Computed values

Compound & Space group & Case & Theory & Calculated E$_{gap}$ [eV] & measured \\
\hline
AsP3 & R3 & - & DFT-PBEsol & 0.56 & - \\
monoclinic PtNiSe$_4$ & No. 12 & - & HSE06+D3(BJ) & 0.00 & - \\
cubic Ba$_2$SrWO$_6$ & No. 225 & - & DFT-r2SCAN & 3.26 & - \\
Se2S & C2 & -0.5% biaxial strain in the (010) plane & HSE06+D3 & 2.46 & - \\
rhombohedral ordered In$_{0.5}$Ga$_{0.5}$S & No. 160 & -3% biaxial strain parallel to (0001) & HLE17 & 2.17 & - \\
MgTl2S4 & R-3m & - & SOGGA11-X & 3.15 & - \\
rhombohedral AgInSe$_2$ & No. 166 & -0.75% biaxial strain parallel to (11$\bar{2}$0) & DFT-PBEsol & 0.00 & unstrained AgInSe2 (I-42d): band gap = 1.18 eV \\
rhombohedral LaCuGa$_2$ & No. 166 & at the lattice parameters of LaAuGa$_2$ & DFT-HSE06 & 0.00 & - \\
Zn2SnTe2Se2 & P2 & - & HISS & 0.90 & - \\
wurtzite-stannite Cu$_2$CdSiSe$_4$ & - & ε_[010] = +3%, uniaxial & DFT-HSE06 & 1.57 & - \\
1T-PtSe$_2$ & - & ε_[11$\bar{2}$0] = +1%, uniaxial & r²SCAN+D3(BJ) & 0.00 & PtSe2 (1T, P-3m1): band gap = 0.62 eV (film, bilayer, scanning tunneling spectroscopy) \\
Ca2AsF & Pmmn & on the lattice of Ca2PF & DD-PBE0 & 1.87 & - \\